Calculated properties

At the r2SCAN level, the (103) surface of SmCu2Ge2 (I4/mmm) (remark: on (103), N next to Cu and Sm, H to Ge and Sm) shows a DFT-r2SCAN energy of side-by-side NH3 dissociation products of -0.31 eV.